{"formula": "dissociative electron attachment to gas-phase RuF(OH) yielding F⁻ and Ru(OH)", "xc": "r²SCAN-D4//ωB97X-D3(BJ)", "remark": "not checked against measurements", "0 K thermochemical limit for the reaction [eV]": 2.02}